First-principles data

[DFT-PBEsol] Cs4CuHgAs2 (C2/m, No. 12): density of states within about 0.2 eV of the Fermi energy = 0.515 states/eV per atom